Simulation summary

InGaZnO4, recoiling O atom, layered, Ga/Zn-ordered structure, axes b < a < c, bonded to 3 In and 1 Zn, 182-atom cell at 0 K, kicked about 3° off [001], 60° from pointing at a bonded neighbour, on a line that passes 1.7 Å from the Zn atom 4.1 Å ahead | r2SCAN molecular dynamics (remark: this method missed its lab check in oxides; may be off, as a trajectory didn't conserve energy well) | minimum recoil energy to leave any persistent lattice defect 13.7 eV | Ed (Frenkel defect, not necessarily of the primary knock-on atom) 13.7 eV
AlH(CH3)2* → Al(CH3)2* + H* step on Al-terminated RuAl(100) at a CH3 precoverage of 6.5 nm⁻², supercell area of 1.07 nm² | harmonic transition-state theory on r2SCAN+rVV10//rev-vdW-DF2 (remark: the same calculation in rev-vdW-DF2 missed its lab check on clean surfaces' barriers; the barrier may be too high, as the path starts above the reactants' lowest state; the layer rearranges into a higher form than its reference, and a lower one may exist) | base-10 logarithm of the forward reaction rate constant in s⁻¹ at 200 °C -2.4 | base-10 logarithm of the forward reaction rate constant in s⁻¹ at 300 °C 0.4 | base-10 logarithm of the forward reaction rate constant in s⁻¹ at 400 °C 2.3 | log10(reaction probability per collision from the gas) at 300 °C, site blocking by the layer ignored -6.2
cubic VC (Fm-3m), F trapped at a vacancy of C, F adjacent to 6 V and 12 C, including the cost of creating the vacancy, HF as F source with H2 as by-product, elemental reservoir for the removed C | r2SCAN+rVV10 on rescaled r2SCAN geometries (remark: not checked against measurements; run without spin, though r2SCAN would give the crystal moments) | solution energy without ZPE correction -0.55 eV | ΔE_sol (with r2SCAN ZPE correction) -0.62 eV
3rd TS of Y-O scission in Y2O3 wet etching (etchant H3PO4, water solvent, cluster model YCl2(H2O)-OY(OH)2(H2O)), 3 further explicit waters, etchant at 1 mol/L, a path on which the metal first binds the new group; at this point: H transfer | B3LYP-D4/C-PCM | Y-O bond distance (bond to the leaving group) 2.451 Å | imag. freq. (abs. value) 823 cm-1
uncovered (110) surface of GeO2 with the rutile structure, ordered monolayer of the alcohol C12H26O (R-OH → RO* + H*, R = dodecyl, H* on a surface anion), packing density 2.8 molecules/nm², 1 per supercell | rev-vdW-DF2 (remark: not checked against measurements; sensitive to the slab's thickness) | reaction energy per molecule relative to the uncoated surface and gas-phase molecules (negative = favorable) -2.42 eV | reaction energy per unit area relative to the uncoated surface and gas-phase molecules (negative = favorable) -6.8 eV/nm²
(0001) surface of β-Si3N4 terminated by NH2 (6.0 nm⁻²) and NH (6.0 nm⁻²), etch step (*N)SiF3 + SF4(g) → *N(SF3) + SiF4(g) (SF4 breaking the last Si-N back bond; once the site has reacted with 2 HF; the site also has a dative bond), cell area 1.50 nm² | HSE06-D3(BJ)//r2SCAN+rVV10 (remark: r2SCAN+rVV10 missed its lab check on barriers; a higher saddle may lie on the way; other bonds change too; the reference surface relaxed to a lower form; the saddle covers only a later part of the step) | E(TS) − E(adsorbed reactants) 1.89 eV | energy of the transition state with respect to the infinitely separated reactants 1.42 eV
3C-SiC, Mn on the Si site, 3C polytype, charge -1, spin 2, about Cs symmetry, nucleus: C with 3 Si at 1.82 to 1.85 Å and 1 Mn at 2.02 Å, 2.02 Å from the atom with the most spin | hybrid DFT (HSE06) | isotropic HFCC for ¹³C -8.54 MHz | dipolar ¹³C hyperfine coupling constant T (A∥ = a_iso + 2T) -1.24 MHz | spin density integrated over the atom's Voronoi cell -0.009 electrons | s-projected spin magnetization within the atom's PAW sphere -0.006 electrons | l = 1 component of the spin population in the atom's PAW sphere -0.029 electrons
rhombohedral LaAlO3, Co on the Al site, Δμi = 0 for all elements, relative to the elemental phases | hybrid DFT (HSE06) (remark: a hybrid suits this metal reservoir poorly; not checked against measurements) | formation energy with the Fermi level at midgap 4.61 eV | equilibrium charge state for a mid-gap Fermi level -1 e | formation energy E_f of the defect with charge +1 for a Fermi level at the top of the valence band 3.80 eV | formation energy E_f of the defect with charge 0 for a Fermi level at the top of the valence band 4.76 eV | formation energy E_f of the defect with charge -1 for a Fermi level at the top of the valence band 7.35 eV | formation energy E_f of the defect with charge -2 for a Fermi level at the top of the valence band 12.52 eV